Simulation summary

LiBa2AlS4 [P21/m], Cl at the S position (site 1 of 3), 1 in 16 / SevenNet-0 (machine-learned potential) / substitutional energy: -0.51 eV
Mg2Zn2S3Se [R3m], Al substituting for Zn (next to 4 S), 1 in 8 / r2SCAN / substitutional energy: 1.15 eV
Ca2Al3Si4 [P21], Mg at the Ca position (site 1 of 2), 1 in 8 / HSE06 / substitutional energy: 1.29 eV
ZrTiTe4 [P2/m], Li at the Ti position, 1 in 4 / SevenNet-0 (machine-learned potential) (remark: doubtful: it includes the strain energy of another functional's geometry) / substitutional energy: 0.88 eV
BaAgSb [P-6m2], Sn substituting for Sb (site 2 of 2), 1 in 12 / HSE06 (remark: doubtful: it includes the strain energy of another functional's geometry) / substitutional energy: 1.34 eV
YRh3B2 [P6/mmm], Cl at the B position, 1 in 12 / vdW-DF (remark: doubtful: it includes the strain energy of another functional's geometry) / substitutional energy: 1.31 eV
Zr5CoPb3 [P63/mcm], Al substituting for Co, 1 in 4 / r2SCAN / substitutional energy: -0.69 eV
GeBi2Te4 [R-3m], P substituting for Bi, 1 in 8 / mBEEF (remark: doubtful: it includes the strain energy of another functional's geometry) / substitutional energy: 1.18 eV
Bi2Sb2S3Se3, Si at the Sb position (6-fold site) in a sheet, 1 in 12 / PBEsol / substitutional energy: -0.26 eV
BaLaAuTe3 [Cmcm], Mn at the Au position, 1 in 6 / PBEsol / substitutional energy: 0.95 eV
FeCo6Al5 [C2/m], Cd substituting for Al (site 3 of 3), 1 in 15 / MACE-MPA-0 (machine-learned potential) / substitutional energy: 2.47 eV
ScSbSe3, Ge at the Sb position in a sheet, 1 in 4 / LDA (remark: doubtful: it includes the strain energy of another functional's geometry) / substitutional energy: 0.20 eV